Computed values

Crystal; Symmetry; System; Functional; Result; lab value
Sr₇Ni₂O₁₂; R32; -; r2SCAN+U; "largest site-resolved magnetic moment 0.31 μ_B; magnetisation μ_0M 0.08 T; magnitude of the spin polarisation P at the Fermi energy 100 %; energy gain of the FM state over the most stable alternative spin configuration 18 meV per magnetic atom"; -
Mo₃Ru₃BP₂; P6̄2m; -; the learned potential PET-MAD, at its own relaxed structure and not DFT's; "equilibrium volume predicted by a machine-learned interatomic potential 12.95 Å³/atom; formation energy ΔE_f with structures relaxed and evaluated by a machine-learned interatomic potential -0.329 eV atom⁻¹; MLIP energy above competing phases (MLIP-relaxed structures) 165 meV atom⁻¹"; -
BaSr4O5; C2/m; -; HSEsol; E_form -2.80 eV atom⁻¹; -
NiCrO4; Cmcm; -; r2SCAN; "modulus of rigidity (G) 57 GPa; Young modulus 140 GPa"; -
Cs₂AgNbS₄; Fddd; -; r2SCAN+rVV10; net spin moment 0.00 μB per atom; -
GdCoSi₃; I4mm; -; r2SCAN; E_form -0.61 eV atom⁻¹; -
Pu₂RuPd; P4/mmm; -; PBE; net spin moment 2.50 μB per atom; -
BaMn₂O₃; Immm; start: r²SCAN; spin-polarised G₀W₀@r2SCAN; G0W0 quasiparticle energy of the lowest unoccupied d level measured from E_C (r2SCAN start) 1.00 eV; -
Mn₅SbTe₈; R3̄m; -; r2SCAN+rVV10; "D_calc 6.30 g/cc; energy above the convex hull of competing phases 28 meV atom⁻¹; cohesive energy (E_coh) 3.27 eV atom⁻¹"; -
NaMnCl₃ (sodium manganese trichloride); R3̄; -; r2SCAN+U fit to orders, Monte Carlo; Néel temperature from energy mapping 9 K; Néel temperature 7.6 K (ilmenite type)
GdVB₄; P6/mmm; -; r2SCAN; "largest site-resolved magnetic moment 7.01 μ_B; magnitude of the spin polarisation P at the Fermi energy 24 %"; -
AuTl; P6/mmm; -; r2SCAN; "D_calc 12.69 g/cc; cohesive energy (E_coh) 2.70 eV atom⁻¹; N(E_F) 0.295 per eV per atom"; -